First-principles data

r²SCAN predicts that Mg8Au3Bi2 [Cmmm, No. 65] has a wavelength at the reflectance minimum of 510 nm and a reflectance R(λ_dip) of 48 %.
r²SCAN gives Y4Ga2Te [I-42d] an Y 4d partial density of states at the Fermi level per eV per Y atom of 0.27, a Ga 4s partial density of states at the Fermi level per eV per Ga atom of 0.002, a Ga 4p partial density of states at the Fermi level per eV per Ga atom of 0.038, a Te 5s partial density of states at the Fermi level per eV per Te atom of 0.002 and a Te 5p partial density of states at the Fermi level per eV per Te atom of 0.014.
r²SCAN gives YRhBi [P-62m] an Y-site Vzz of -2.42 ×10²¹ V/m², an Y-site field-gradient asymmetry parameter of 0.67, a Bi-site Vzz of 20.6 ×10²¹ V/m², a Bi-site field-gradient asymmetry parameter of 0.80, a Bi quadrupolar coupling constant CQ (absolute value) of 210 MHz and a highest-frequency Bi NQR line of 33.2 MHz.
r²SCAN+U gives Na2NiSi4O10 [P-1, No. 2] a me* (5° from [110]) of 2.5 m0, a me* (10° from [1−10]) of 10 m0 and an electron effective mass perpendicular to the ab plane of 20 m0.
r²SCAN shifted to the HSE06 gap predicts that Ca4Bi6O13 [Amm2, No. 38] has a refractive index n (λ → ∞) of 2.22, an ε∞ of 4.92, a refractive index at 589 nm of 2.32, a long-wavelength birefringence of 0.124, a birefringence Δn at 589 nm of 0.163 and an Abbe coefficient of 14.
r²SCAN predicts that V2RuRh3 [P2/m, No. 10] has an enthalpy of formation of -0.32 eV/atom.
r²SCAN predicts that CaAcPuO6 [P-31c] has a spacing between the uppermost valence band and the next one of like spin of 0.19 eV.
r²SCAN gives Fe3Pd12Au [P4/mmm, No. 123] a Fe spin moment magnitude (with SOC) of 3.55 Bohr magnetons and a net spin moment μS from a spin-orbit calculation of 13.77 μB per formula unit.
r²SCAN gives BiScIn2O6 [R3, No. 146] an enthalpy of formation of -2.13 eV/atom.
r²SCAN predicts that Sr4RuO6 [R-3c, No. 167] has a spacing between the uppermost valence band and the next one of like spin of 0.66 eV.
r²SCAN predicts that Sr2CaAg3Sn4 [P-4m2] has a width of the energy range where the principal components of Re ε differ in sign of 0.35 eV and a mean imaginary part of the interband dielectric function from 800 to 2500 nm of 21.
r²SCAN gives ordered ScMg0.2Zn0.8 [P4/mmm, No. 123] a rigidity modulus of 39.0 GPa, an E-modulus of 99.1 GPa, a transverse contraction ratio of 0.27, a ρ_calc of 4.36 g/cm^3, a bulk modulus under hydrostatic loading of 70.8 GPa and an elastic anisotropy index Aᵁ of 3.1.
r²SCAN+U predicts that TlSrUCl6 [P-31c, No. 163] has an E_hull of 63 meV per atom and a ρ_calc of 3.88 g/cm^3.
r²SCAN predicts that U2Pt2Sn [P42/mnm, No. 136] has a ρ × λ (worst axis) of 31.1 ×10⁻¹⁶ Ω m² and a degree of spin polarization of the current of -20 %.
r²SCAN+rVV10 gives Rb6SbO5Cl [F-43m, No. 216] an atomic volume of 27.8 A^3/atom.
r²SCAN+rVV10 gives LaGdH2I4 [P-6m2] a calculated band gap of 2.72 eV.
r²SCAN predicts that LiBaRh2As2 [P-3m1, No. 164] has a ρ × λ (worst axis) of 22.6 ×10⁻¹⁶ Ω m².
r²SCAN+rVV10 gives Cs2FeCrS4 [Fddd] an atomic volume of 29.0 A^3/atom.
r²SCAN gives BaMg2Ag2 [I4/mmm, No. 139] an intraband plasma frequency of 4.62 eV, a root-mean-square Fermi velocity of 7.27 ×10⁵ m/s, a ρ0λ product of 17.8 ×10⁻¹⁶ Ω m², a smallest principal plasma frequency of 3.72 eV, a largest principal value of ωp of 5.01 eV and a resistivity–mean free path product along the best axis of 15.4 ×10⁻¹⁶ Ω m².
r²SCAN+rVV10 gives RbAuTe4 [C2/c, No. 15] a per-atom electron population of the occupied Rb(4p) states of 6.0, an occupied Rb 4p band center relative to the valence band maximum of -11.26 eV, a per-atom electron population of the occupied Au(5d) states of 9.5, an occupied Au 5d band center relative to the valence band maximum of -4.65 eV, a per-atom electron population of the occupied Te(5s) states of 1.9 and an occupied Te 5s band center relative to the valence band maximum of -11.02 eV.
r²SCAN gives Nb2Pd9Ga [P4/mmm, No. 123] a Ga quadrupolar coupling constant CQ (absolute value) of 1.36 MHz and a highest-frequency Ga NQR line of 0.680 MHz.
r²SCAN predicts that LaNiCu2 [Cmcm, No. 63] has an intraband plasma frequency of 3.71 eV, a root-mean-square Fermi velocity of 4.27 ×10⁵ m/s, a ρ0λ product of 16.3 ×10⁻¹⁶ Ω m², a smallest principal plasma frequency of 2.74 eV, a largest principal value of ωp of 4.39 eV and a resistivity–mean free path product along the best axis of 12.1 ×10⁻¹⁶ Ω m².
r²SCAN predicts that SrIrPtAl2 [P4/nmm, No. 129] has a K0 of 110 GPa.
r²SCAN predicts that Mn3Al2Ge [Cmmm, No. 65] has a Mn–Al nearest-neighbor distance of 2.66 angstrom and a Mn–Ge nearest-neighbor distance of 2.67 angstrom.
r²SCAN predicts that Sr2Pt3ZnAs4 [P-4m2, No. 115] has a per-atom electron population of the occupied As(4p) states of 3.9 and a DOS-weighted average of E − EF over occupied As 4p states of -4.07 eV.
r²SCAN+U gives Fe2Ta2O7 [C2/m, No. 12] an effective mass of electrons at an angle of 9° to the normal of the (100) plane of 1.8 m0, an electron m* at 9° relative to the c axis of 2.5 m0 and an electron effective mass along b of 3.0 m0.
r²SCAN gives Hf6IrGa2 [P-62m, No. 189] a DOS at the Fermi level of 0.97 per eV per atom.
r²SCAN+rVV10 shifted to the HSE06 gap gives C22H14O [P-1, No. 2] a photon energy at which the direct absorption coefficient reaches 1 μm⁻¹ of 3.29 eV, a calculated onset energy in excess of the band gap Eg of 0.07 eV, a photon energy at which the direct absorption coefficient reaches 10 μm⁻¹ of 3.38 eV, a direct absorption coefficient at 589 nm of 0.00 per μm and an ideal solar cell efficiency for a 0.5 μm thick absorber with direct absorption only of 2.1 %.
r²SCAN predicts that Sr2Pd2Sn [C2/c, No. 15] has a 400–700 nm absorption cross section per volume of a sphere in water in the small-particle limit of 28 μm²/μm³ and a 700–1350 nm absorption cross section per volume of a sphere in water in the small-particle limit of 6.1 μm²/μm³.
r²SCAN gives SrPdZn2 [R3m] (remark: metallic, and in good metals electrons carry most of the heat) an electronic heat conductivity λe at 300 K by the Wiedemann–Franz–Lorenz law of 40 W/m·K, a B/G of 2.62, a vl of 3.72 km s⁻¹, a transverse speed of sound of 1.87 km s⁻¹, a Debye-averaged speed of sound of 2.10 km s⁻¹, a Debye temperature (ΘD) of 221 K and a minimum phonon thermal conductivity of 0.52 W/m·K.
r²SCAN gives Sc4TiPt5 [P4/mmm] a mean Bader effective charge QB of Sc of 1.68 e, a mean Bader effective charge QB of Ti of 1.60 e and a mean Bader effective charge QB of Pt of -1.66 e.
r²SCAN gives Y8P3NSe4 [R-3m, No. 166] a L* (CIELAB colour) of 47, an a* coordinate in CIELAB color space of 3, a CIE b* of -16 and a C*ab of 16.